Simulation summary

Compound & Space group & System & Functional & Remark & Result \\
\hline
wurtzite BeO & P63mc & B on Be's site, net spin 1 μB at charge -2 and 0 μB at charge -3, in a metastable form at charge -3 & r2SCAN + one-dimensional multiphonon theory with HSE06 coupling & it has rearranged away from the named sites; one charge is never the lowest (negative U); the repulsion is overstated; depends on where the coupling is taken; such values missed their lab check badly, and real capture can be far faster & direct multiphonon capture cross-section at 300 K (electron capture at charge -2) 2.7e-22 cm² \\
aqueous scission of the Si-Si bond in Si(OH)F-Si by OH⁻ together with N(CH3)4⁺ on the edge of a 10-atom silicon cage terminated with H, a cluster model of Si (100) & - & 3 further explicit waters, etchant at 1 mol/L, its parts already together, associative path & ωB97M-V/C-PCM//B3LYP-D4 & this method missed its lab check & Gibbs energy of the reactant complex relative to the separated reactants (25 °C) -35.9 kJ/mol; Gibbs energy of the first transition state relative to the separated reactants (Si-O forms and 2 H transfers, 25 °C) 15.2 kJ/mol; Gibbs energy of the first intermediate relative to the separated reactants (adduct, 25 °C) -35.7 kJ/mol; Gibbs energy of the second transition state relative to the separated reactants (Si-Si breaks, 25 °C) -40.4 kJ/mol; Gibbs energy of the second intermediate relative to the separated reactants (with the bond broken and a new group on the center, 25 °C) -70.3 kJ/mol; Gibbs energy of the third transition state relative to the separated reactants (H transfer, 25 °C) -46.3 kJ/mol \\
reaction Cu(hfac)(cod)(g) + 8 O3(g) + 5/2 H2(g) → Cu(s) + cod(g) + 5 CO2(g) + 8 O2(g) + 6 HF(g) & - & cod: 1,5-cyclooctadiene, hfac: hexafluoroacetylacetonate & RPBE//rev-vdW-DF2 & this method missed its lab check, putting depositions too far uphill & electronic reaction energy -32.23 eV; reaction free energy with each gas at 1 bar (200 °C) -38.11 eV; reaction free energy with each gas at 1 bar (300 °C) -39.40 eV; reaction free energy with each gas at 1 bar (400 °C) -40.66 eV \\
W(110), with half a layer of O in threefold hollows (2×1), after adsorbing 7.1 F per nm² & - & removal of one surface atom as WO2F2(g), 1.13 nm² cell & rev-vdW-DF2//r2SCAN+rVV10 & not checked against measurements; a rebuilt layer, which a real surface needn't reach; an upper bound & removal energy (at the easiest site found, with any ligands taken from the surface) 5.03 eV \\
interstitial O near the interface of amorphous HfO2 on amorphous In2O3 & - & 2.5 Å into the amorphous HfO2 from interface 1, bonded to 2 Hf + 1 O at charge +2, bonded to 3 Hf at charge -2 & r²SCAN & one site in one model; one charge is only metastable; includes a wider rearrangement of the stack; the defect moves or rebonds away from this site; not converged with the cell's size; its depth differs with its charge; the same calculation in HSE06 missed its lab check & transition level above valence band of amorphous In2O3 (-1/-2) -0.36 eV \\
HfF4(100) facet & - & reaction Hf* + 4 F* + NH3(g) → Hf vacancy + HfF3(NH2)(g) + HF(g) at a top Hf atom (originally bonded to 6 F), 1.52 nm² cell & HSE06-D3(BJ)//r2SCAN+rVV10 & r2SCAN+rVV10 missed its lab check on which materials etch & overall reaction energy per atom removed 4.34 eV \\
interstitial H in amorphous Ga-Zn oxide (Ga:Zn = 2:1) & - & - & HSE06 (relaxed in HSE06) & a learned potential made the glass; the activation energy is too high, to judge by measurements & standard deviation over samples of the long-range migration barrier from the deepest site (charge +1) 0.16 eV \\
SiO2(0001) (α-quartz, 9.7 geminal SiOH/nm²) & - & ordered monolayer of the aminosilane C10H16F9NSi (O-H* + R-SiMe2(NMe2) → O-SiMe2R* + HNMe2, R = 1H,1H,2H,2H-perfluorohexyl), 1.95 molecules per nm², 2 per cell & rev-vdW-DF2 & - & number of gauche bonds in the tails 0 per cell; mean number of bonds to the surface 1 per molecule; mean bond length from the molecule's Si to the surface's O 1.71 Å \\
AlH(CH3)2(ads) → AlH(CH3)(ads) + CH3(ads) on RhAl(110) (Al/Rh termination, Al precoverage 15.8 nm⁻²) & - & 1.01 nm² cell & r2SCAN+rVV10//rev-vdW-DF2 & the same calculation in rev-vdW-DF2 missed its lab check on clean surfaces' barriers; the surface itself rearranges; the clean surface's value is doubtful & energy of the transition state less that on the clean surface, both relative to the gas 1.21 eV \\
the gas-phase oxidative addition Ru(tmm)(CO)2 + H2S → RuH(tmm)(SH)(CO)2 & - & tmm: trimethylenemethane & PW6B95-D3(BJ)//ωB97X-D3(BJ) & the same calculation in ωB97M-V missed its lab check on activation energies & activation enthalpy at 298 K (from separated reactants, triplet path) 126.0 kJ/mol \\
As in place of one Ru atom 0.3 Å below the Ru(10-11) surface & - & - & rev-vdW-DF2 & this method missed its lab check on pure metals & substitution energy (As taken from gaseous AsH3 minus 3/2 H2, Ru returned to solid Ru) -2.13 eV; segregation energy (from the like site 4.4 Å deep, negative if this site is favored) -2.13 eV \\
SiOₓ glass (x = 1.75, simulated as Si40O70) & - & reaction Si-Si + HBr → Si-Br + H-Si of one molecule with one Si-Si bond, at one 2.35 Å bond picked as typical, with the attacked Si bonded to 3 O and 1 Si, and the leaving Si to 3 O and 1 Si at angles of 106°, 109° and 117° to the bond & r2SCAN+rVV10 & the glass is a bond-switching model & zero-point correction to the energy of the molecule beside the bond before it reacts (relative to the free gas and the empty glass) 0.05 eV \\
supported Ti_6 cluster on bare GaN(10-10) & - & lowest form found, unreacted with the surface & GGA-PBEsol & the same calculation in r2SCAN+rVV10 missed its lab check; the intact adatom is only metastable; a larger cell may hold a lower, longer shape; rests on an intact structure that is metastable against reacting with the surface & binding energy per atom against isolated adatoms (positive if bound) 0.16 eV; energy to detach one atom as an isolated adatom 0.55 eV \\
cubic boron arsenide & - & H_{i}–Be_{B}, in its lowest form at each charge & HSE & the pair may not be bound; not checked against measurements & transition level above the valence band top at a hydrostatic volume change of -1.5% (0/-2) 1.528 eV; transition level above the valence band top at a hydrostatic volume change of +1.5% (0/-2) 1.495 eV; transition level above the valence band top at -2% biaxial strain in the (001) plane in the most favourable orientation (0/-2) 1.433 eV; transition level above the valence band top at +2% biaxial strain in the (001) plane in the most favourable orientation (0/-2) 1.286 eV; transition level above the valence band top at -1% strain under uniaxial stress along [110] in the most favourable orientation (0/-2) 1.443 eV; transition level above the valence band top at +1% strain under uniaxial stress along [110] in the most favourable orientation (0/-2) 1.442 eV \\
interstitial-type O defect near the interface of a monoclinic HfO2(001) layer on non-crystalline SiO2 & - & 2.1 Å into the monoclinic HfO2 from interface 1, bonded to 1 O at charge +2, bonded to 1 Hf + 2 Si at charge -2 & HSE & one site in one model; the defect moves or rebonds away from this site; its depth differs with its charge & net spin moment (charge state +2) 2 μB; length of the O atom's shortest bond, to O (charge state +2) 1.190 Å; intrinsic atomic orbital (IAO) charge of the O atom (charge state +2) 0.04 e; largest Hirshfeld spin of one atom, on O (charge state +2) 1.00 μB \\
tantalum (Ta) & Im-3m, No. 229 & Li_{i} center & r²SCAN & not checked against measurements & solution energy (against bulk Li) 3.98 eV \\
substitutional In on the As site near the In-terminated InAs(001) surface covered with HfO2 & - & 1.1 Å into the InAs from interface 2, the lower cation-terminated (001) face of InAs against HfO2, at a site bonded to 4 In, Fermi level at the VBM of InAs, against tetragonal In and grey As & HSE & one site in one model; includes a wider rearrangement of the stack; its depth differs with its charge; a hybrid's energy for a metal is a doubtful reference; not checked against measurements & formation energy (charge +1) 1.75 eV \\
diamond cubic Si & Fd-3m & Au on Si's site next to Ge on Si's site, charge 0, spin 3/2, about C3v symmetry, nucleus: Ge with 3 Si at 2.38 Å and 1 Au at 2.52 Å, part of the defect, 2.52 Å from the atom with the most spin & DD-PBE0 on HSE06 geometries & the ground state is unsure & net spin on the atom (in its Voronoi cell) 0.276 electrons \\
disilicon dinitride oxide (Si2N2O) & - & primary N recoil, sinoite structure, axes c < b < a, bonded to 3 Si, 200-atom cell at 0 K, kicked about 3° off the line of one of its bonds, towards that neighbour, 3° from pointing at a bonded neighbour, 167° from the c axis, on a line that passes 0.1 Å from the Si atom 1.7 Å ahead, one trajectory after a recoil of 74 eV & HSE06 on r2SCAN geometries & not checked against measurements & energy stored in the relaxed damage 9.37 eV \\
NH2/NH-terminated β-Si3N4(0001) (6.0 NH2 nm⁻², 6.0 NH nm⁻²) & - & band of the antisymmetric N-H stretch of hydrogen-bonded NH2 bonded to Hf and Si (one mode per cell) at the reacting site after the step N-H* + HfCl4 → N-HfCl3* + HCl, 1.5 nm² cell & GGA-PBEsol & not checked against measurements; the product may have lower forms; rough, from few k-points & infrared intensity (per cell, summed over both in-plane directions) 350 km/mol \\
amorphous In-Ga-Zn-O (In:Ga:Zn = 1:3:6) & - & O atom (bonded to 2 Ga and 1 Zn at 1.85 to 1.96 Å), defect-free, quenched sample 5 & HSE06 on r2SCAN geometries & such values missed their lab check; a learned potential made the glass & quadrupole coupling C_Q of ¹⁷O 4.65 MHz \\
amorphous ternary oxide containing indium and gallium in a mole ratio of 1 to 2 & - & O atom (bonded to 2 In and 1 Ga; 3.49 Å from the defect) at an O vacancy holding one H (charge +1; as H on metal; the missing O was bonded to 1 In and 2 Ga; nearest metals Ga at 1.9 Å, In at 2.3 Å, Ga at 2.5 Å, Ga at 2.8 Å and Ga at 3.5 Å) & LAK on r2SCAN geometries & such values missed their lab check; a learned potential made the glass & quadrupole coupling C_Q of ¹⁷O 4.61 MHz \\
amorphous ternary oxide containing indium and zinc in a mole ratio of 1 to 1 & - & In atom (bonded to 5 O; 2.95 Å from the defect) at interstitial H (charge -1; as a hydroxyl; nearest metals Zn at 2.5 Å, Zn at 2.5 Å, In at 2.6 Å, In at 2.9 Å and In at 3.1 Å) & r²SCAN & such values missed their lab check, which had only other elements; a learned potential made the glass; it may ionize in a larger cell; metals trap two of the electrons, and in HSE06 such forms are almost never as stable as charge +1; includes a lasting rearrangement of the glass & quadrupole coupling C_Q of ¹¹⁵In 282 MHz; field-gradient asymmetry η 0.89 \\
interstitial Ag near the interface of amorphous Al2O3 on amorphous InGaZn4O7 & - & 0.1 Å into the amorphous InGaZn4O7 from interface 1, bonded to 4 O at charge +3, bonded to 4 O + 1 Zn at charge +1 & r²SCAN & one site in one model; shallow levels aren't counted; includes a wider rearrangement of the stack; the defect moves or rebonds away from this site; its depth differs with its charge & stable charge with the Fermi level at the VBM of amorphous InGaZn4O7 2 e; stable charge with the Fermi level at the CBM of amorphous InGaZn4O7 1 e \\